Simulation summary

GLLB-SC run on GeSi4C5 [Imm2], on the lattice of SnSi4C5 finished: calculated E_gap = 2.53 eV
vdW-DF-cx run on ZrNb2Si2 [P4/mbm] finished: calculated E_gap = 0.00 eV
DFT (LDA) run on ordered Sn₀.₂₅Si₀.₃₇₅Ge₀.₃₇₅ [Pm], uniaxial [001] strain of +2%, laterally clamped finished: strain energy Es = 3.934 meV atom⁻¹, axial stress under uniaxial loading (tensile positive) = 2.630 GPa
DFT-r2SCAN run on RhPtAl2 [Cmmm] finished: E_f = -1.07 eV atom⁻¹
DFT-r2SCAN run on BaAuSeF [P4/nmm] finished: average electron effective mass = 0.31 m_0
DFT-PBEsol run on ordered Rb₀.₅Na₀.₅SnCl₃ [R3] finished: elastic Debye temperature θD = 93.58 K
WC run on BaCuGa [P-6m2] finished: density of states N(E) averaged over approximately EF ± 0.2 eV = 1.006 states/eV per atom, Fermi velocity averaged over the Fermi surface = 3.473 10⁵ m/s
DFT-HSE06 run on HgPbF6 [R-3], on the lattice of HgSnF6 finished: calculated E_gap = 3.11 eV
HSE06+D3 run on H₂NNa [P4̄2₁m], (001) biaxial strain, ε = -1% finished: lowest zone-center optical phonon frequency (negative if imaginary) = 140.1 cm-1
DFT-PBEsol run on HfNi₄Pt [F4̄3m] finished: E_f = -0.53 eV atom⁻¹
DFT-PBEsol run on Si₃Ti₂ [Fdd2] (remark: without LO-TO splitting) finished: highest optical phonon frequency at Γ = 439 cm-1
DFT-HSE06 run on AgCo₃NbNi [R3m], (0001) biaxial strain, ε = +1.5% (remark: doubtful: the cells may be in different spin or electronic states, so their differences needn't come from the stated change) finished: density of states N(E) averaged over approximately EF ± 0.2 eV = 0.238 states/eV per atom, spin polarization around the Fermi energy = 19.43 %, highest spin moment of any atom = 2.050 μ_B, strain energy Es = -29.09 meV atom⁻¹, average in-plane stress (tensile positive) = -1.655 GPa